First-principles data

- TaW2Mo (Immm), at 8 GPa: r2SCAN meta-GGA maximum distance from Ta to its first-shell neighbors 2.777 Å, relative change in volume ΔV/V_0 -2.661 %
- orthorhombic HfTaNbC3 (Imm2): r2SCAN meta-GGA maximum distance from Ta to its first-shell neighbors 2.262 Å
- gamma-TaNO, -4.5% uniaxial strain along [001]: r2SCAN meta-GGA maximum distance from Ta to its first-shell neighbors 2.316 Å, mean transverse strain ε_trans 1.443 %
- Ta2O5 (C2/m), -1% biaxial strain in the (100) plane: r2SCAN meta-GGA maximum distance from Ta to its first-shell neighbors 2.095 Å, (100) out-of-plane strain 0.540 %
- TaSi (Pnma), -0.5% uniaxial strain along [001]: r2SCAN meta-GGA maximum distance from Ta to its first-shell neighbors 2.683 Å, mean transverse strain ε_trans 0.159 %
- orthorhombic Ta5V (Cmmm), +0.75% biaxial strain in the (010) plane: r2SCAN meta-GGA maximum distance from Ta to its first-shell neighbors 3.411 Å, (010) out-of-plane strain -0.867 %
- orthorhombic TaW5 (Cmmm), -2.4% uniaxial strain along [001]: r2SCAN meta-GGA maximum distance from Ta to its first-shell neighbors 2.794 Å, mean transverse strain ε_trans 0.782 %
- monoclinic Ta5Pt (C2/m), +1.5% biaxial strain in the (100) plane: r2SCAN meta-GGA maximum distance from Ta to its first-shell neighbors 3.423 Å, (100) out-of-plane strain -1.642 %